Calculated properties

## aqueous cleavage of the Si-H bond of Si(BH3⁻)(SiH3)(OH)-H (a cluster model of silicon with boron) by OH⁻, 3 further explicit waters, etchant at 1 mol/L, associative path
LC-ωPBE-D3(BJ)/SMD//B3LYP-D4 results
remark: this method missed its lab check; continuum solvation is poor at so high a charge
ΔG of the product complex vs. separated reactants (25 °C): -54.9 kJ/mol

## α-cristobalite SiO2(101) with 4.9 single silanols per nm², reacted SiCl2 (turned into Cl2HOSi (with OH from the slab, on Si)), coverage 0.61 per nm²
r2SCAN on r2SCAN+rVV10 geometries results
remark: other products may be lower
adsorption-induced vacuum level shift ΔE_vac (relative to the surface without adsorbate): 0.12 eV

## 4H-SiC (P63mc), Al on C's site, 4H polytype, hexagonal (h) C site, charge -1, no free-carrier scattering, 1e20 defects/cm³, 300 K, relaxation-time approximation
HSE06 (partly with r2SCAN force constants) + T-matrix and Boltzmann transport results
remark: the same calculation in r2SCAN missed its lab check on dopants that give free carriers; the defect's scattering is probably a little low; from a small supercell, whose images affect the defect strongly
50% accumulation frequency of the lattice thermal conductivity: 2.6 THz
phonon MFP at 50% thermal conductivity accumulation: 1800 nm

## beta-trisilicon tetranitride, Ag interstitial defect
G0W0@r2SCAN + r2SCAN relaxation energies results
remark: a lower state may be missing; less sure for a partly filled d or f shell; a charge may not be stable; the host's gap may be too narrow; not converged with the cell's size; not checked against measurements
donor level (+/0) above Ev: 4.77 eV
acceptor level (0/-) above Ev: 4.95 eV

## SiBr3I adsorbed on C49 TiSi2(021) with Si termination (a < c < b setting)
r2SCAN+rVV10//rev-vdW-DF2 results
remark: the same calculation in rev-vdW-DF2 missed its lab check
adsorption energy E_ads (negative = bound): -0.48 eV
E_f (vs. HBr(g), SiH4(g), HI(g), H2(g)): -3.51 eV

## elemental iron (Im-3m), Cr_Fe at the 1/2⟨111⟩ screw dislocation, Burgers vector 1/2⟨111⟩, line along ⟨111⟩, one defect per 7.4 Å of line
RPBE results
remark: the same calculation in r2SCAN missed its lab check; only the best place tried, as it's hardly bound or is repelled; functionals differ widely in iron
Eb to the dislocation, positive if attractive: -0.01 eV

## process e⁻ + B(GeH3)Cl2 → BCl2 + GeH3⁻ (dissociative attachment, gas phase)
B2GP-PLYP-D3(BJ)//ωB97X-D3(BJ) results
remark: not checked against measurements
thermodynamic threshold energy at 0 K: 1.94 eV

## gas-phase reaction Mo(O)H4 → Mo(O)H3 + H
PBE0-D3(BJ) results
remark: not checked against measurements; a structure keeps a stray imaginary mode
reaction enthalpy for bond cleavage at 298 K: 252.1 kJ/mol
ΔS_rxn at 298 K and 1 bar: 131 J/(mol K)

## aniline adsorbed on Co(0001), with a full layer of H in fcc hollows, coverage 1.19 per nm², intact
r2SCAN+rVV10 results
net charge of the adsorbed species by Bader partitioning: 0.06 e
Δφ upon adsorption: -0.03 eV
modulus of the adsorbate's Hirshfeld-projected spin magnetic moment: 0.01 Bohr magnetons

## reaction AlH(Me-amd)* → Al(Me-amd)* + H* on Ru(0001), Me-amd: N,N'-dimethylacetamidinate
optB88-vdW//rev-vdW-DF2 results
remark: the same calculation in rev-vdW-DF2 missed its lab check
forward activation barrier from the adsorbed reactant: 0.12 eV

## gas-phase reaction AlH(N(CH3)2)2 → AlH2(N(CH3)2) + CH3NCH2
PBE0-D3(BJ) results
remark: the same calculation in ωB97M-V missed its lab check on main-group barriers; the saddle lies below the separated products
ΔH‡ at 298 K for one step: 171.6 kJ/mol
transition-state entropy relative to reactants at 298 K and 1 bar, one step: 4 J/(mol K)

## V_O at the 180° (010) DW in polar o-phase HfO2 (Pca2_1), with the tetragonal pattern reversed and the polar layers in register, which is locally Pbca, charge 0, defect at (0.25, 0.75, 0.25) of the non-polar parent's cell, 3-fold O site, one defect per 53 Å² of wall, wall moving with oxygen crossing the cation plane
r2SCAN on r2SCAN+rVV10 geometries results
remark: not checked against measurements
migration barrier for the domain-wall step through the defect, easier direction: 0.763 eV
migration barrier for the domain-wall step through the defect, harder direction: 0.821 eV
overall DW propagation barrier across the defect site (easier direction): 0.903 eV
Ea for domain-wall motion past the defect (overall, hard direction): 0.916 eV
activation energy for motion of an equal area of pristine domain wall: 0.856 eV